With PET-OMAD-S+D3(BJ) (machine-learned potential), we obtain for HfSSe in C2/m (+2.25% shear, axes [010] and [001]) a lowest zone-center optical phonon frequency (negative if imaginary) of 61.50 cm-1.
With DFT (PBEsol), we obtain for Ga2Al2GeO8 in C2/m (+2% uniaxial strain along [001], other dimensions held) a computed minimum direct energy gap of 2.880 eV.
With LDA+U, we obtain for HfZrO4 in R-3m (in the unit cell of HfTiO4) a computed band gap of 3.56 eV.
Calculations on a two-dimensional crystal of MoS2 (εxx = +3%, other strain components zero, x ∥ shortest lattice vector) with DFT (PBE) yield a VBM depth below vacuum of 5.85 eV.